* La2SiAt2 (P-3m1, #164): r²SCAN+rVV10 nearest neighbours (La–Si) 3.08 Å, nearest neighbours (La–At) 3.39 Å
* AgGa3 (Pmm2, #25): r2SCAN nearest neighbours (Ga–Ga) 2.68 Å, nearest neighbours (Ag–Ga) 2.70 Å
* CsSnBrF2 (Cm, #8): r²SCAN+rVV10 nearest neighbours (Sn–F) 2.06 Å, nearest neighbours (Sn–Br) 2.86 Å, nearest neighbours (Cs–F) 2.90 Å
* MgSb2H2F14 (Pnma): r2SCAN nearest neighbours (H–F) 0.96 Å, nearest neighbours (Sb–F) 1.85 Å, nearest neighbours (Mg–F) 1.96 Å
* La3Mg7Zn4 (C2/m, #12): r2SCAN nearest neighbours (Mg–Zn) 2.64 Å, nearest neighbours (La–Zn) 3.24 Å
* NiIr2Sn4 (R-3m, #166): r2SCAN nearest neighbours (Ni–Ir) 2.60 Å, nearest neighbours (Ir–Sn) 2.64 Å, nearest neighbours (Ni–Sn) 2.69 Å
* Na2LiBr3 (Immm, #71): r²SCAN+rVV10 nearest neighbours (Li–Br) 2.78 Å, nearest neighbours (Na–Br) 2.89 Å
* BaMgGa4 (P6/mmm, #191): r2SCAN nearest neighbours (Ga–Ga) 2.63 Å, nearest neighbours (Mg–Ga) 2.99 Å, nearest neighbours (Ba–Ga) 3.56 Å
* Zr6TiRh5 (Immm, #71): r2SCAN nearest neighbours (Zr–Rh) 2.78 Å, nearest neighbours (Zr–Ti) 2.89 Å
* Mg4Pd15Te (P4/mmm, #123): r2SCAN nearest neighbours (Mg–Pd) 2.77 Å, nearest neighbours (Pd–Pd) 2.77 Å, nearest neighbours (Pd–Te) 2.80 Å
* Y3Ni2Rh4 (P-1, #2): r2SCAN nearest neighbours (Ni–Rh) 2.54 Å, nearest neighbours (Ni–Ni) 2.55 Å, nearest neighbours (Y–Rh) 2.94 Å
* Ca4Cu2Ag5 (P2/m, #10): r2SCAN nearest neighbours (Cu–Cu) 2.36 Å, nearest neighbours (Cu–Ag) 2.59 Å, nearest neighbours (Ag–Ag) 2.83 Å, nearest neighbours (Ca–Cu) 3.04 Å
* ScPdCuGa (F-43m): r2SCAN nearest neighbours (Pd–Ga) 2.71 Å, nearest neighbours (Sc–Cu) 2.71 Å, nearest neighbours (Sc–Pd) 2.71 Å
* BiIn4SnSe8 (R3m): r²SCAN+rVV10 nearest neighbours (In–Se) 2.70 Å, nearest neighbours (Sn–Se) 2.76 Å, nearest neighbours (Bi–Se) 2.92 Å
* SrZnSi (P63/mmc): r2SCAN nearest neighbours (Zn–Si) 2.45 Å, nearest neighbours (Sr–Si) 3.35 Å, nearest neighbours (Sr–Zn) 3.36 Å
* Y4As2PTe (P2/m, #10): r²SCAN+rVV10 nearest neighbours (Y–As) 2.83 Å, nearest neighbours (Y–P) 2.90 Å, nearest neighbours (Y–Te) 3.02 Å